DFT results

Within HISS, rhodium substituting for gallium (Rh_Ga) in monoclinic gallium sesquioxide (Ga site with 6 O ligands, mean bond length 2.00 Å, net spin moment 1 μB when the charge is +1 and 0 μB when it is 0) (remark: such values missed their lab check) is found to have a reorganization energy in charge state +1, from the optimized geometry of charge state 0 of 0.82 eV, a SHR in charge state +1, from the geometry of charge state 0 of 13, an effective phonon frequency ħΩ for charge state +1 in the +1/0 configuration coordinate diagram of 55 meV, a reorganization energy in charge state 0, from the optimized geometry of charge state +1 of 0.84 eV, a SHR in charge state 0, from the geometry of charge state +1 of 14 and an effective phonon frequency ħΩ for charge state 0 in the +1/0 configuration coordinate diagram of 55 meV.
Technetium substituting for silicon (Tc_Si) in beta-trisilicon tetranitride (total magnetic moment 1 μB for q = 0 and 0 μB for q = -1) was studied in DD-r2SCAN (remark: such values missed their lab check), where its reorganization energy in charge state 0, from the optimized geometry of charge state -1 equals 0.68 eV, its SHR in charge state 0, from the geometry of charge state -1 equals 12, its effective phonon frequency ħΩ for charge state 0 in the 0/-1 configuration coordinate diagram equals 45 meV, its reorganization energy in charge state -1, from the optimized geometry of charge state 0 equals 0.70 eV, its SHR in charge state -1, from the geometry of charge state 0 equals 12 and its effective phonon frequency ħΩ for charge state -1 in the 0/-1 configuration coordinate diagram equals 46 meV.
Gold substituting for hafnium (Au_Hf) in ordered Hf0.5Zr0.5O2 [Pc] (total magnetic moment 1 μB for q = -2 and 0 μB for q = -3) was studied in r²SCAN (remark: it has rearranged away from the named sites; such values missed their lab check), where its reorganization energy in charge state -2, from the optimized geometry of charge state -3 equals 1.58 eV and its reorganization energy in charge state -3, from the optimized geometry of charge state -2 equals 1.29 eV.
Within DD-r2SCAN, aluminum substituting for silicon neighboring zirconium substituting for silicon (Al_Si–Zr_Si) in alpha-quartz silicon(IV) oxide [P3221] (overall spin moment 2 μB when the defect charge is +1, 1 μB when it is 0, metastable arrangement when it is +1) (remark: the same atoms are lower as another defect; such values missed their lab check) is found to have a reorganization energy in charge state +1, from the optimized geometry of charge state 0 of 1.53 eV, a SHR in charge state +1, from the geometry of charge state 0 of 46, an effective phonon frequency ħΩ for charge state +1 in the +1/0 configuration coordinate diagram of 28 meV, a reorganization energy in charge state 0, from the optimized geometry of charge state +1 of 1.60 eV, a SHR in charge state 0, from the geometry of charge state +1 of 45 and an effective phonon frequency ħΩ for charge state 0 in the +1/0 configuration coordinate diagram of 30 meV.
Tungsten substituting for hafnium neighboring the hydrogen interstitial (W_Hf–H_i) in monoclinic hafnium(IV) oxide (overall spin moment 2 μB when the defect charge is -1, 1 μB when it is -2, metastable arrangement when it is -1) was studied in r²SCAN (remark: from an extrapolated curve; such values missed their lab check), where its reorganization energy in charge state -2, from the optimized geometry of charge state -1 equals 1.09 eV and its SHR in charge state -2, from the geometry of charge state -1 equals 41.
Pb on Al's site in alpha-Al2O3 [R-3c] (net spin 0 μB at charge +1 and 1 μB at charge 0) was studied in DD-r2SCAN (remark: such values missed their lab check), where its reorganization energy in charge state +1, from the optimized geometry of charge state 0 equals 1.58 eV, its SHR in charge state +1, from the geometry of charge state 0 equals 37, its effective phonon frequency ħΩ for charge state +1 in the +1/0 configuration coordinate diagram equals 35 meV, its reorganization energy in charge state 0, from the optimized geometry of charge state +1 equals 1.71 eV, its SHR in charge state 0, from the geometry of charge state +1 equals 41 and its effective phonon frequency ħΩ for charge state 0 in the +1/0 configuration coordinate diagram equals 35 meV.
Within HISS, indium on a lattice site neighboring the nickel interstitial (In_Si–Ni_i) in diamond cubic elemental silicon [Fd-3m] (overall spin moment 1 μB when the defect charge is 0, 0 μB when it is -1, metastable arrangement when it is -1) (remark: such values missed their lab check) is found to have a reorganization energy in charge state 0, from the optimized geometry of charge state -1 of 0.11 eV, a SHR in charge state 0, from the geometry of charge state -1 of 5.1, an effective phonon frequency ħΩ for charge state 0 in the 0/-1 configuration coordinate diagram of 22 meV, a reorganization energy in charge state -1, from the optimized geometry of charge state 0 of 0.11 eV, a SHR in charge state -1, from the geometry of charge state 0 of 4.8 and an effective phonon frequency ħΩ for charge state -1 in the 0/-1 configuration coordinate diagram of 23 meV.
Within HSE, indium on a lattice site (In_C) in cubic diamond (carbon) (total magnetic moment 2 μB for q = +1 and 1 μB for q = 0) (remark: from an extrapolated curve; such values missed their lab check) is found to have a reorganization energy in charge state +1, from the optimized geometry of charge state 0 of 0.17 eV and a SHR in charge state +1, from the geometry of charge state 0 of 2.6.